DFT results

the fifth transition state in the aqueous cleavage of the Si-N bond of Si(OSiH3)2(NH2)-NHSiH3 (a cluster model of silicon oxynitride) by HF with H3PO4, 3 further explicit waters, etchant at 1 mol/L, its parts already together, associative path; at this point: Si-O forms by B3LYP-D4/C-PCM -> Si–N(leaving group) distance 1.938 Å, magnitude of the imaginary wavenumber 67 cm⁻¹, bond-forming Si–O distance 2.867 Å, entering group–reaction centre–leaving group angle 88 degrees
the third transition state in the aqueous cleavage of the Si-N bond of SiF3-NHSiH3 (a cluster model of silicon nitride) by OH⁻, 6 further explicit waters, etchant at 1 mol/L, associative path; at this point: 2 H transfers by B3LYP-D4/C-PCM -> Si–N(leaving group) distance 1.885 Å, magnitude of the imaginary wavenumber 1081 cm⁻¹
the second transition state in the aqueous cleavage of the Si-N bond of SiF3-N(SiH3)2 (a cluster model of silicon nitride) by F⁻, 4 further explicit waters, etchant at 1 mol/L, associative path; at this point: Si-O forms by B3LYP-D4/C-PCM -> Si–N(leaving group) distance 1.761 Å, magnitude of the imaginary wavenumber 84 cm⁻¹, bond-forming Si–O distance 2.792 Å, entering group–reaction centre–leaving group angle 79 degrees
Si(OH)₃-N(CH₃)SiH₃ cluster model of SiCN at the second transition state of Si–N cleavage by F⁻(aq), 3 further explicit waters, etchant at 1 mol/L, associative path; at this point: H transfer by B3LYP-D4/C-PCM -> Si–N(leaving group) distance 1.895 Å, magnitude of the imaginary wavenumber 1044 cm⁻¹
third intermediate in the aqueous cleavage of the Si-N bond of SiF3-NHSiF3 (a cluster model of silicon nitride) by acid hydrolysis with H3O⁺, 3 further explicit waters, etchant at 1 mol/L, associative path; at this point: adduct by B3LYP-D4/C-PCM -> Si–N(leaving group) distance 2.040 Å, Si–O bond distance (new bond) 1.658 Å, ∠(new bond, bond to LG) 85 degrees
transition state of the first step of aqueous silicon–nitrogen bond cleavage by HF in the silicon nitride model compound Si(NH₂)₂(OH)–NHSiH₃, 6 further explicit waters, etchant at 1 mol/L, associative path; at this point: Si-O forms by B3LYP-D4/C-PCM -> Si–N(leaving group) distance 1.713 Å, magnitude of the imaginary wavenumber 119 cm⁻¹, bond-forming Si–O distance 2.362 Å, entering group–reaction centre–leaving group angle 85 degrees
product complex of the gas-phase ligand exchange Sc(N(CH3)2)3 + SiH2Cl2 → Sc(N(CH3)2)2Cl + SiH2ClN(CH3)2, singlet by ωB97X-D3(BJ) -> separation of the silicon and nitrogen atoms between which the reaction forms a bond 1.83 Å, Si–N Mayer BO (bond made in the reaction) 0.80
first intermediate in the aqueous cleavage of the Si-N bond of Si(NHSiH3)(NH2)2-NHSiH3 (a cluster model of silicon nitride) by HF with H3PO4, 3 further explicit waters, etchant at 1 mol/L, its parts already together, associative path; at this point: adduct by B3LYP-D4/C-PCM -> Si–N(leaving group) distance 1.743 Å, Si–F bond distance (new bond) 1.716 Å, ∠(new bond, bond to LG) 91 degrees
fourth intermediate in the aqueous cleavage of the Si-N bond of SiF2-NH in the ring SiF2NH(SiH2NH)3 (a cluster model of silicon nitride) by F⁻, 3 further explicit waters, etchant at 1 mol/L, associative path; at this point: adduct by B3LYP-D4/C-PCM -> Si–N(leaving group) distance 1.988 Å, Si–O bond distance (new bond) 1.763 Å, ∠(new bond, bond to LG) 87 degrees
TS2 (Si–N hydrolysis by H2O, SiCN model cluster SiF₃-NHSi(CH₃)₃, aqueous phase), 3 further explicit waters, in pure water, associative path; at this point: H transfer by B3LYP-D4/C-PCM -> Si–N(leaving group) distance 1.728 Å, magnitude of the imaginary wavenumber 281 cm⁻¹
transition state 1 of the SiF₃-N(SiH₃)₂ + HF₂⁻ reaction in water (Si-N cleavage, silicon nitride cluster model), 4 further explicit waters, etchant at 1 mol/L, associative path; at this point: Si-F forms by B3LYP-D4/C-PCM -> Si–N(leaving group) distance 1.685 Å, magnitude of the imaginary wavenumber 67 cm⁻¹, bond-forming Si–F distance 2.477 Å, entering group–reaction centre–leaving group angle 81 degrees
the fourth transition state in the aqueous cleavage of the Si-N bond of Si(NH2)F2-NHSiH3 (a cluster model of silicon nitride) by F⁻ with NH4⁺, 3 further explicit waters, etchant at 1 mol/L, its parts already together, associative path; at this point: H transfer by B3LYP-D4/C-PCM -> Si–N(leaving group) distance 1.871 Å, magnitude of the imaginary wavenumber 1112 cm⁻¹